Computed values

Calculations on Zn2GeSiN4 (space group Pmn21) with Boltzmann equation in r2SCAN yield a share of the lattice thermal conductivity that is tunnelling between modes at 300 K by the Boltzmann equation in r2SCAN of 0.31 %, a ratio of the best direction's lattice thermal conductivity to the worst's at 300 K by the Boltzmann equation in r2SCAN of 1.26, a lattice thermal conductivity in its worst direction at 300 K by the Boltzmann equation in r2SCAN of 50.30 W/(m K), a mean width of the phonons, as a share of their frequency, at 300 K by the Boltzmann equation in r2SCAN of 0.58 % and a mean lattice thermal conductivity in r2SCAN at 300 K of 58.5 W/(m K).